DFT results

At the r2SCAN+rVV10 level, a surface N atom (bonded to 2 Si, and to Si of the adsorbate; 0.3 Å below the adsorbate-free surface's top heavy atom) beside reacted SiH3(NMe2) (split into C2H8NSi (on N and Si) and H (on Si)) on bare (0001)-oriented β-Si3N4 surface (θ = 0.67 nm⁻²) (remark: the surface is metastable, as it has a lower form; other products may be lower) shows a length of the shortest nitrogen–silicon bond of 1.74 Å, a distance from N to its farthest bonded Si neighbor of 1.75 Å and a surface–adsorbate N–Si bond length of 1.70 Å.